First-principles data

r2SCAN run on rhombohedral Rb4V6O12(TeO6)(TeO3)2 (R-3c) finished: hole mass (in the ab plane) = 17 m_e, hole mass (along c) = 20 m_e
r2SCAN run on CaLa2Ta2N6 (I4/mmm) finished: hole mass (in the ab plane) = 0.55 m_e
r2SCAN run on orthorhombic Pr2ZrS5 (Pnma) finished: hole mass (along c) = 0.47 m_e, hole mass (along b) = 0.67 m_e, hole mass (along a) = 1.1 m_e
r2SCAN run on hexagonal CsHg(NO3)Cl2 (P6_3/mmc) finished: hole mass (in the ab plane) = 42 m_e